Simulation summary

HgGa4Sb4Te [Cm] by r2SCAN -> magnetic moment 0.00 μB/atom